Simulation summary

TlPO$_{3}$ (thallium(I) metaphosphate) (P-42$_{1}$c)
functional: DD-RSH-CAM with spin-orbit coupling
theoretical electronic band gap: 5.62 eV

CaAg$_{5}$In (I-4m2), (1 1 2) surface
functional: r2SCAN
surface energy σ: 0.83 J m-2

Sc$_{4}$GeS$_{2}$ (Cmcm)
functional: r2SCAN
V/N: 19.4 Å^3/atom

HgIn$_{4}$Se$_{3}$ (Pmn2$_{1}$)
functional: HSE06
theoretical minimum vertical gap between the valence and conduction bands: 0.26 eV

Ni$_{3}$B (trinickel boride) (Pnma), (1 2 0) surface, spin polarisation off
functional: r2SCAN
work function: 4.79 eV

Cs$_{2}$TlInI$_{6}$ (Fm-3m)
functional: HSE06
theoretical electronic band gap: 1.24 eV

K$_{3}$SbSeS$_{3}$ (Cmc2$_{1}$)
functional: r2SCAN
mass density: 2.86 g cm⁻³
decomposition energy (negative if stable): 2 meV atom⁻¹
atomization energy per atom: 3.11 eV/atom

NiAl$_{24}$B$_{7}$N$_{32}$ (P1)
functional: r2SCAN
remark: the magnetic order is undecided
largest local moment: 1.60 Bohr magnetons
μ_0M_s: 0.06 T
E(lowest non-FM order) − E(FM): 0.0 meV per magnetic atom